Computed values

compound & system & functional & remark & U_eff [eV] \\
\hline
interstitial O in a-InGaZnO4 at a reduced density of 5.24 g/cm³ & peroxo site, q = 0 geometry: d(O–Ga) = 1.93 Å, d(O–In) = 2.28 Å, d(O′–Zn) = 1.96 Å, d(O′–In) = 2.22 Å & DD-PBE0 & a learned potential made the glass; not checked against measurements, and a related check on crystals missed; a single hole may be bound too weakly; one site in one model; a lower form of another sort isn't counted & -0.62 \\